With r2SCAN+rVV10, we obtain for an unsupported (111) nanosheet comprising 5 cationic layers of orthorhombic Pca21-HfO2 (bulk P along [001], 2 surface oxygen per face per 45 Å² cell replaced, each by 2 fluorine atoms) (remark: not checked against measurements) an average metal–fluorine bond distance for F bonded to 3 cations at the positively poled surface of 2.30 Å and a mean net Bader charge of F coordinated to 3 metal atoms at the positive polar face of -0.77 e.